Computed values

We ran HSE06, as a correction to r2SCAN+rVV10 on a (010) slab of monoclinic HgCdGeS4 (Pc) and found that its ionisation energy by HSE06 at the most stable face is 6.69 eV and its electron affinity by HSE06 is 4.25 eV.
We ran HSE06, as a correction to r2SCAN+rVV10 on a (11-20) slab of trigonal HgCdZn(SH)S2Cl (P3m1) and found that its ionisation energy by HSE06 at the most stable face is 6.22 eV and its electron affinity by HSE06 is 4.35 eV.
We ran HSE06, as a correction to r2SCAN+rVV10 on a (001) slab of tetragonal Zn3GaS4Cl (P-4) and found that its ionisation energy by HSE06 at the most stable face is 8.75 eV and its electron affinity by HSE06 is 5.61 eV.
We ran HSE06, as a correction to r2SCAN+rVV10 on a (101) slab of orthorhombic LiMg2Cd2AlTe6 (C222) and found that its ionisation energy by HSE06 at the most stable face is 6.10 eV and its electron affinity by HSE06 is 3.40 eV.
When the (100) surface of K6Li4O5 (P2221) is calculated with HSE06, as a correction to r2SCAN (remark: the crystal distorts in a learned potential), the ionisation energy by HSE06 at the most stable face is 1.99 eV and the electron affinity by HSE06 is -0.64 eV.
When a (121) slab of orthorhombic RbKBa4SbAsO2 (Pmma) is calculated with HSE06, as a correction to r2SCAN+rVV10 (remark: about 0.8 eV more on a face of like energy), the ionisation energy by HSE06 at the most stable face is 1.81 eV and the electron affinity by HSE06 is 0.84 eV.
We ran HSE06, as a correction to r2SCAN on a (0001) slab of trigonal CsLaTh2O6 (cesium lanthanum thorium oxide) (P-3m1) and found that its ionisation energy by HSE06 at the most stable face is 2.34 eV and its electron affinity by HSE06 is -1.79 eV.
When a (100) slab of monoclinic InNHF (P21) is calculated with HSE06, as a correction to r2SCAN+rVV10, the ionisation energy by HSE06 at the most stable face is 7.55 eV and the electron affinity by HSE06 is 4.63 eV.
When a (10-14) slab of rhombohedral C60 polymer (carbon) is calculated with HSE06, as a correction to r2SCAN+rVV10, the ionisation energy by HSE06 at the most stable face is 5.50 eV and the electron affinity by HSE06 is 4.18 eV. In experiments on C (diamond, Fd-3m), the electron affinity is -1.3 eV (hydrogen-terminated surface). In experiments on C60 (fullerite, Fm-3m), the ionisation energy is 6.2 eV (UPS).
We ran HSE06, as a correction to r2SCAN+rVV10 on a (010) slab of orthorhombic FeZr3Ru2Te3 (iron zirconium ruthenium telluride) (Imm2) and found that its ionisation energy by HSE06 at the most stable face is 3.96 eV and its electron affinity by HSE06 is 2.09 eV.
When a (110) slab of orthorhombic Mg2GaPN4 (Pmn21) is calculated with HSE06, as a correction to r2SCAN+rVV10, the ionisation energy by HSE06 at the most stable face is 5.01 eV and the electron affinity by HSE06 is 0.92 eV.
When a (001) slab of monoclinic Mg3Sc2Al8Te8S10 (P2/m) is calculated with HSE06, as a correction to r2SCAN+rVV10, the ionisation energy by HSE06 at the most stable face is 5.81 eV and the electron affinity by HSE06 is 4.23 eV.
We ran HSE06, with the vacuum from r2SCAN on a (10-10) slab of hexagonal lanthanum oxynitrate (P-62m) and found that its ionisation energy by HSE06 at the most stable face is 7.60 eV.
When a (001) slab of monoclinic Cd3(SH)S2Cl (Pm) is calculated with HSE06, as a correction to r2SCAN+rVV10 (remark: from the mean of two unlike faces), the ionisation energy by HSE06 at the most stable face is 7.22 eV and the electron affinity by HSE06 is 4.47 eV.
We ran HSE06, as a correction to r2SCAN+rVV10 on a (02-21) slab of rhombohedral Rb6Na4Cu2BiSb3 (R-3m) and found that its ionisation energy by HSE06 at the most stable face is 1.91 eV and its electron affinity by HSE06 is 0.66 eV.
We ran HSE06, as a correction to r2SCAN+rVV10 on a (0001) slab of rhombohedral calcium thioaluminate (R-3m) and found that its ionisation energy by HSE06 at the most stable face is 6.02 eV and its electron affinity by HSE06 is 3.36 eV.
When the (10-13) surface of RbBiSe2 (P63/mmc) is calculated with HSE06, as a correction to r2SCAN+rVV10 (remark: about 0.7 eV more on a face of like energy), the ionisation energy by HSE06 at the most stable face is 4.76 eV and the electron affinity by HSE06 is 3.09 eV.
When a (001) slab of tetragonal NaLaOTe (P4/nmm) is calculated with HSE06, as a correction to r2SCAN+rVV10, the ionisation energy by HSE06 at the most stable face is 3.59 eV and the electron affinity by HSE06 is 0.72 eV.